Calculated properties

An H atom (neighbours Zn at 1.69 Å (which has 4 O), In at 1.94 Å (5 O); nearest O at 2.39 and 2.48 Å) at an O vacancy holding one H (charge 0; as H on metal; the missing O was bonded to 1 In, 1 Ga and 1 Zn; nearest metals Zn at 1.7 Å, In at 2.1 Å, Ga at 2.5 Å, Zn at 3.2 Å and Zn at 3.5 Å) in amorphous InGaZnO4 (cooled at 270 K/ps) was studied in LAK on r2SCAN geometries (remark: not checked against measurements; a learned potential made the glass; this form is never the stable one in HSE06), where its ¹H Fermi contact hyperfine coupling equals 8.5 MHz, its principal value of A(¹H) with the smallest magnitude equals 7.6 MHz, its ¹H A-tensor principal value (middle by absolute value) equals 7.7 MHz and its principal value of A(¹H) with the largest magnitude equals 10.2 MHz.